DFT results

SrZnOTe (Pnma, #62)
functional: r²SCAN
dNN(Zn–O): 1.95 angstrom
dNN(Sr–O): 2.45 angstrom
dNN(Zn–Te): 2.71 angstrom